Relaxed structures from a DFT study of C at the Σ3 (111)[1-10] symmetric tilt grain boundary (coherent twin) in fcc Ir

They can include metastable forms and reference structures, such as a clean host or a free molecule. Learned potentials proposed many of the starting structures, and made any amorphous part.

A bicrystal and its third vector (CIr144), relaxed in r2SCAN:
145
Lattice="8.1564 -4.7091 0 8.1564 4.7091 0 -0.0001 0 26.6971" pbc="T T T"
Ir 6.115 -3.531 -0.001
Ir 8.834 -3.531 -0.001
Ir 2.037 -1.177 -0.001
Ir 4.755 -1.175 0
Ir 7.474 -1.175 -0.001
Ir 10.194 -1.175 -0.001
Ir 12.913 -1.176 0
Ir 3.398 1.179 -0.001
Ir 6.115 1.178 0
Ir 8.834 1.177 0
Ir 11.553 1.178 0
Ir 7.475 3.533 -0.001
Ir 7.474 -4.315 2.228
Ir 3.395 -1.96 2.228
Ir 6.114 -1.96 2.23
Ir 8.834 -1.961 2.228
Ir 11.553 -1.96 2.23
Ir 2.036 0.394 2.228
Ir 4.755 0.394 2.228
Ir 7.474 0.393 2.228
Ir 10.193 0.393 2.228
Ir 12.913 0.394 2.228
Ir 6.115 2.749 2.228
Ir 8.834 2.748 2.23
Ir 7.471 -2.744 4.434
Ir 10.197 -2.744 4.433
Ir 3.399 -0.393 4.436
Ir 6.116 -0.39 4.44
Ir 8.834 -0.388 4.436
Ir 11.552 -0.39 4.44
Ir 14.269 -0.393 4.436
Ir 4.757 1.962 4.44
Ir 7.473 1.963 4.44
Ir 10.195 1.963 4.44
Ir 12.911 1.962 4.44
Ir 8.834 4.314 4.433
Ir 8.835 -3.531 6.623
Ir 6.111 -3.527 6.659
Ir 4.757 -1.177 6.665
Ir 7.47 -1.175 6.659
Ir 10.2 -1.175 6.659
Ir 12.913 -1.177 6.665
Ir 3.402 1.182 6.658
Ir 6.116 1.178 6.664
Ir 8.835 1.178 6.665
Ir 11.554 1.178 6.664
Ir 7.477 3.526 6.658
Ir 10.194 3.526 6.658
Ir 8.837 -1.879 8.837
Ir 2.113 0.35 8.837
Ir 15.562 0.35 8.837
Ir 6.089 -1.946 8.889
Ir 11.585 -1.946 8.889
Ir 4.767 0.399 8.904
Ir 7.468 0.395 8.904
Ir 10.206 0.395 8.904
Ir 12.907 0.399 8.904
Ir 6.121 2.736 8.904
Ir 8.837 2.713 8.89
Ir 11.554 2.736 8.904
C 8.838 -3.533 10.023
Ir 3.431 -0.411 11.138
Ir 6.123 -0.382 11.123
Ir 8.839 -0.361 11.138
Ir 11.555 -0.383 11.123
Ir 14.248 -0.411 11.138
Ir 4.77 1.952 11.123
Ir 7.468 1.956 11.123
Ir 10.21 1.956 11.123
Ir 12.908 1.952 11.123
Ir 7.405 -2.706 11.192
Ir 10.273 -2.706 11.192
Ir 8.84 4.229 11.192
Ir 8.841 -3.535 13.414
Ir 2.048 -1.182 13.379
Ir 4.762 -1.18 13.368
Ir 7.482 -1.176 13.38
Ir 10.2 -1.176 13.379
Ir 12.92 -1.18 13.368
Ir 3.406 1.172 13.379
Ir 6.122 1.174 13.369
Ir 8.841 1.174 13.368
Ir 11.559 1.174 13.369
Ir 14.275 1.172 13.38
Ir 7.477 3.527 13.379
Ir 7.478 -2.748 15.61
Ir 10.203 -2.748 15.61
Ir 3.404 -0.396 15.605
Ir 6.123 -0.394 15.602
Ir 8.841 -0.394 15.605
Ir 11.558 -0.394 15.602
Ir 14.277 -0.396 15.605
Ir 4.763 1.958 15.602
Ir 7.48 1.96 15.602
Ir 10.201 1.96 15.602
Ir 12.919 1.958 15.602
Ir 8.841 4.31 15.61
Ir 6.12 -1.964 17.813
Ir 8.84 -1.962 17.813
Ir 11.56 -1.964 17.813
Ir 2.044 0.389 17.813
Ir 4.764 0.39 17.814
Ir 7.479 0.392 17.814
Ir 10.2 0.392 17.814
Ir 12.916 0.39 17.814
Ir 15.635 0.389 17.813
Ir 6.12 2.743 17.814
Ir 8.84 2.743 17.813
Ir 11.56 2.743 17.814
Ir 6.12 -3.533 20.036
Ir 8.838 -3.533 20.036
Ir 2.041 -1.178 20.036
Ir 4.759 -1.178 20.037
Ir 7.479 -1.179 20.036
Ir 10.197 -1.179 20.036
Ir 12.917 -1.178 20.037
Ir 3.4 1.176 20.036
Ir 6.119 1.176 20.037
Ir 8.838 1.175 20.037
Ir 11.557 1.176 20.037
Ir 7.479 3.531 20.036
Ir 4.758 -2.747 22.259
Ir 7.477 -2.747 22.259
Ir 10.196 -2.747 22.259
Ir 0.68 -0.393 22.259
Ir 3.399 -0.393 22.26
Ir 6.118 -0.392 22.259
Ir 8.837 -0.393 22.26
Ir 11.555 -0.392 22.259
Ir 14.274 -0.393 22.26
Ir 4.759 1.962 22.259
Ir 7.477 1.961 22.259
Ir 10.196 1.961 22.259
Ir 7.476 -4.316 24.468
Ir 3.397 -1.962 24.467
Ir 6.116 -1.962 24.468
Ir 8.835 -1.962 24.468
Ir 11.554 -1.962 24.468
Ir 2.038 0.393 24.468
Ir 4.757 0.393 24.467
Ir 7.476 0.393 24.467
Ir 10.195 0.393 24.467
Ir 12.914 0.393 24.467
Ir 6.117 2.747 24.467
Ir 8.835 2.747 24.468

A bicrystal and its third vector (CIr60), relaxed in r2SCAN:
61
Lattice="4.0782 2.3546 0.0006 -5.4376 4.7091 -0.0003 0.0029 0.0017 26.7913" pbc="T T T"
Ir -2.039 2.746 2.211
Ir 0.68 2.747 2.21
Ir 3.4 2.748 2.212
Ir -3.399 5.102 2.209
Ir -0.681 5.103 2.212
Ir -0.682 1.966 4.423
Ir 2.041 1.963 4.415
Ir -4.756 4.313 4.423
Ir -2.038 4.317 4.423
Ir 0.68 4.318 4.423
Ir 0.681 1.178 6.61
Ir -3.4 3.529 6.648
Ir -0.683 3.532 6.649
Ir 2.04 3.537 6.639
Ir -2.035 5.885 6.639
Ir 3.362 2.726 8.826
Ir 0.68 2.825 8.843
Ir -3.33 5.064 8.842
Ir -2.062 2.758 8.91
Ir -0.682 5.077 8.911
C 0.684 1.179 10.051
Ir -0.742 2.006 11.242
Ir -4.752 4.241 11.242
Ir -2.011 4.311 11.168
Ir 0.688 4.345 11.17
Ir 2.084 1.989 11.26
Ir -3.389 3.538 13.443
Ir -0.671 3.539 13.444
Ir 0.689 1.184 13.485
Ir 2.047 3.539 13.461
Ir -2.03 5.891 13.461
Ir -0.676 1.972 15.682
Ir 2.048 1.968 15.683
Ir -4.749 4.317 15.682
Ir -2.032 4.323 15.678
Ir 0.687 4.321 15.679
Ir -2.035 2.752 17.893
Ir 0.683 2.752 17.891
Ir 3.404 2.751 17.891
Ir -3.393 5.104 17.891
Ir -0.674 5.104 17.894
Ir 0.686 1.182 20.115
Ir -3.394 3.536 20.115
Ir -0.675 3.536 20.115
Ir 2.045 3.534 20.114
Ir -2.035 5.892 20.114
Ir -0.674 1.967 22.336
Ir 2.046 1.967 22.337
Ir -4.752 4.321 22.337
Ir -2.033 4.321 22.336
Ir 0.685 4.321 22.337
Ir -2.035 2.751 24.545
Ir 0.685 2.75 24.546
Ir 3.404 2.751 24.546
Ir -3.393 5.106 24.545
Ir -0.675 5.104 24.546
Ir 0.68 1.178 26.772
Ir -3.4 3.531 26.774
Ir -0.681 3.532 26.775
Ir 2.039 3.532 26.774
Ir -2.039 5.887 26.774

A bicrystal and its third vector (CIr36), relaxed in r2SCAN:
37
Lattice="4.0782 -2.3546 0 4.0782 2.3546 -0.0001 -0.0003 -0.0009 26.9329" pbc="T T T"
Ir 3.399 -1.959 2.194
Ir 2.038 0.396 2.194
Ir 4.758 0.394 2.194
Ir 3.395 -0.389 4.406
Ir 6.12 -0.389 4.406
Ir 4.757 1.96 4.406
Ir 2.038 -1.176 6.622
Ir 4.757 -1.176 6.599
Ir 3.398 1.178 6.622
Ir 2.083 0.367 8.847
Ir 4.757 0.445 8.847
Ir 7.431 0.367 8.847
C 4.757 -1.178 10.105
Ir 3.352 -0.367 11.34
Ir 6.16 -0.367 11.34
Ir 4.756 1.91 11.34
Ir 4.756 -1.178 13.597
Ir 3.396 1.176 13.584
Ir 6.116 1.176 13.584
Ir 3.393 -0.391 15.804
Ir 6.12 -0.39 15.804
Ir 4.757 1.957 15.804
Ir 3.399 -1.962 18.016
Ir 2.038 0.393 18.016
Ir 4.758 0.392 18.016
Ir 2.04 -1.176 20.24
Ir 4.758 -1.176 20.239
Ir 3.399 1.178 20.24
Ir 0.68 -0.391 22.461
Ir 3.399 -0.391 22.461
Ir 6.118 -0.391 22.461
Ir 3.399 -1.96 24.67
Ir 2.039 0.394 24.67
Ir 4.758 0.394 24.67
Ir 2.039 -1.174 26.899
Ir 4.758 -1.175 26.896
Ir 3.398 1.18 26.899
